CaSrNI in R-3m, no. 166 / HSE06 / formation energy per atom -1.22 eV/atom
ZnCo2Gd3 in P4/mmm, no. 123 / PBEsol (remark: doubtful; without LO-TO splitting) / top zone-centre optical mode 153 1/cm
MnCaF6 in R-3, no. 148 / PBEsol / bulk modulus B 12 GPa
Cu6ScLaCa in P6/mmm, no. 191 / PBEsol / density of states N(E) averaged over approximately EF ± 0.4 eV 0.616 states/eV per atom
sodium trichlorostannate in Pm, no. 6 / PBEsol / average electronic part of the relative permittivity 3.174 / directionally averaged long-wavelength refractive index 1.782 / lowest ω_opt(Γ) (< 0 if imaginary) 45.48 1/cm
MoGe2 in P6222, -0.75% biaxial strain in the (0001) plane / r2SCAN+D3(BJ)-ATM / E_strain 1.751 meV atom⁻¹ / mean in-plane normal stress in the tension-positive convention -2.561 GPa
Zn2MgCaSe4 in P1, no. 1 / vdW-DF3-opt1 (remark: doubtful: it includes the strain energy of another functional's geometry) / formation energy per atom -1.06 eV/atom
Al5Fe6Mn in Cmmm, no. 65, ε_biax = -3% in the (001) plane / PBEsol / volume per atom 11.0 Å³/atom
Cd6HgS7 in R3m, no. 160 / HSE06 / computed minimum direct band gap 1.641 eV
FeSb2O6 in P-31m, no. 162, P-31m configuration, 67% heteroatomic pairs / LDA / magnetic moment per atom 0.45 Bohr magnetons per atom
NbTaC2 in P-6m2, no. 187, at 5 GPa / MS0 / volume per atom 10.9 Å³/atom
Lu2C3N6 in C2/m / HSE06 / ρ_calc 5.801 g/cc / average nearest-neighbor distance 1.414 Å / unit-cell edge length a 14.11 Å / unit-cell edge length b 3.710 Å / length of lattice vector c 5.168 Å / ∠(a, c) of the conventional cell 95.85 deg